Computed values

* Ni diffusion along the Σ5 (001) twist grain boundary in fcc Cu: RPBE (remark: the same calculation in r2SCAN missed its lab check; may depend on the cell's width) segregation energy from the Cu lattice interior, most stable bulk site as reference (negative = stable segregation) 0.01 eV